Crystal  Space group  Functional  Result  observed
tetragonal Al2 Y3  P42/mnm  r²SCAN  mean α_L (100 K) 7.7 ppm/°C; mean α_L (200 K) 10.6 ppm/°C; mean α_L (300 K) 11.3 ppm/°C; mean α_L (400 K) 11.7 ppm/°C; mean α_L (500 K) 11.8 ppm/°C; mean α_L (700 K) 12.0 ppm/°C  -
orthorhombic Bi1 In1 O3  Pnma  r²SCAN  mean α_L (1000 K) 9.1 ppm/°C; mean α_L (1300 K) 9.1 ppm/°C  -
SC16 GaAs  Pa-3  r²SCAN  mean α_L (100 K) 5.0 ppm/°C; mean α_L (200 K) 7.9 ppm/°C; mean α_L (300 K) 8.7 ppm/°C; mean α_L (400 K) 9.0 ppm/°C; mean α_L (500 K) 9.2 ppm/°C; mean α_L (700 K) 9.3 ppm/°C  GaAs (F-43m): linear thermal expansion coefficient 6 10⁻⁶/K (298 K)
zircon-type LuVO4  I41/amd  r²SCAN  mean α_L (100 K) 1.6 ppm/°C; mean α_L (200 K) 3.0 ppm/°C; mean α_L (300 K) 3.8 ppm/°C; mean α_L (400 K) 4.3 ppm/°C; mean α_L (500 K) 4.6 ppm/°C; mean α_L (700 K) 5.0 ppm/°C  linear thermal expansion coefficient 6.34 10⁻⁶/K (zircon, 298 to 1273 K, average over axes, high-temperature XRD)
Tb2FeC4  Ibam  r²SCAN  mean α_L (1000 K) 9.0 ppm/°C; mean α_L (1300 K) 9.1 ppm/°C  -
hexagonal NbB2  -  r²SCAN  mean α_L (100 K) 2.4 ppm/°C; mean α_L (200 K) 4.8 ppm/°C; mean α_L (300 K) 6.4 ppm/°C; mean α_L (400 K) 7.3 ppm/°C; mean α_L (500 K) 7.8 ppm/°C; mean α_L (700 K) 8.4 ppm/°C  linear thermal expansion coefficient 7.9 10⁻⁶/K (293 to 1273 K)
tetragonal YOF  -  r²SCAN  mean α_L (100 K) 6.7 ppm/°C; mean α_L (200 K) 11.3 ppm/°C; mean α_L (300 K) 13.0 ppm/°C; mean α_L (400 K) 13.8 ppm/°C; mean α_L (500 K) 14.2 ppm/°C; mean α_L (700 K) 14.5 ppm/°C  -
hexagonal TiB2  -  r²SCAN  mean α_L (100 K) 0.9 ppm/°C; mean α_L (200 K) 3.3 ppm/°C; mean α_L (300 K) 5.0 ppm/°C; mean α_L (400 K) 6.1 ppm/°C; mean α_L (500 K) 6.8 ppm/°C; mean α_L (700 K) 7.5 ppm/°C  linear thermal expansion coefficient 7.8 10⁻⁶/K
chalcopyrite MgSiAs2  I-42d  r²SCAN  mean α_L (1000 K) 6.1 ppm/°C; mean α_L (1300 K) 6.1 ppm/°C  -
Sc4Ir7Ge6  Im-3m  r²SCAN  mean α_L (100 K) 5.7 ppm/°C; mean α_L (200 K) 7.9 ppm/°C; mean α_L (300 K) 8.5 ppm/°C; mean α_L (400 K) 8.7 ppm/°C; mean α_L (500 K) 8.8 ppm/°C; mean α_L (700 K) 8.9 ppm/°C  -
tetragonal Hf1 Ni4 P2  P42/mnm  r²SCAN  mean α_L (1000 K) 12.0 ppm/°C; mean α_L (1300 K) 12.2 ppm/°C  -
B2 FeCo  -  r²SCAN  mean α_L (1000 K) 8.6 ppm/°C; mean α_L (1300 K) 8.5 ppm/°C  -